DFT results

We ran RPBE on r2SCAN geometries on one impact of a neutral 50 eV Ar atom on rearranged form of amorphous Si3N4 with F and NH (incident at 30° from the normal, on a line that passes 1.59 Å from H 1.0 Å below the top and 1.66 Å from N 1.8 Å below the top, slab at 0 K, at the moment of the greatest force on the projectile) (remark: not checked against measurements; one trajectory, not a mean; a learned potential made the glass) and found that its E_pot − E_pot(slab at rest, projectile at ∞) is 22.41 eV.